DFT results

Within r2SCAN+rVV10, one H2O molecule in amorphous SiO2 structure of typical density obtained via bond-switching moves (single-cell bottleneck in a ring containing 7 silicon and 7 oxygen atoms, center-to-nearest-atom distance 2.33 Å in the pristine glass, closest approach 1.80 Å between H and O, evaluated at the transition state) (remark: the glass is a bond-switching model) is found to have a harmonic wavenumber ν̃ of the 7th highest guest mode in a rigid glass matrix of 250 1/cm and a harmonic wavenumber ν̃ of the 8th highest guest mode in a rigid glass matrix of 210 1/cm.

Within r2SCAN+rVV10, one He atom in hydrogenated amorphous silicon carbonitride (SiCN:H) with 21% H (modelled as Si46N32C26H28) (at one cell's lowest site, centred 2.19 Å from the nearest atom of the undisturbed glass, closest contact He to H 2.20 Å, at rest) (remark: the glass is a bond-switching model) is found to have a highest harmonic frequency of the guest (host atoms fixed) of 190 1/cm, a 2nd highest harmonic frequency from the guest-only partial Hessian of 160 1/cm and a harmonic wavenumber ν̃ of the 3rd highest guest mode in a rigid glass matrix of 90 1/cm.

One CH4 molecule in Si30C10O55H30 supercell representing OSG (SiCOH) with 1 terminal methyl per 3 Si (static structure, most stable location in one simulation box, center-to-nearest-atom distance in undisturbed glass: 2.38 Å, shortest H···H contact: 2.27 Å) was studied in r2SCAN+rVV10 (remark: the glass is a bond-switching model), where its harmonic wavenumber ν̃ of the 13th highest guest mode in a rigid glass matrix equals 100 1/cm.

One N2 molecule in ZrO2 (amorphous) (most stable site in a single supercell, center 2.19 Å from the nearest unperturbed host atom, shortest guest–host distance d(N–O) = 2.28 Å, static) was studied in r2SCAN+rVV10 (remark: a learned potential made the glass; for the intact gas, which may also react with the glass), where its highest harmonic frequency of the guest (host atoms fixed) equals 2410 1/cm, its 2nd highest harmonic frequency from the guest-only partial Hessian equals 400 1/cm, its harmonic wavenumber ν̃ of the 3rd highest guest mode in a rigid glass matrix equals 310 1/cm, its harmonic wavenumber ν̃ of the 4th highest guest mode in a rigid glass matrix equals 230 1/cm, its harmonic wavenumber ν̃ of the 5th highest guest mode in a rigid glass matrix equals 210 1/cm and its harmonic wavenumber ν̃ of the 6th highest guest mode in a rigid glass matrix equals 170 1/cm.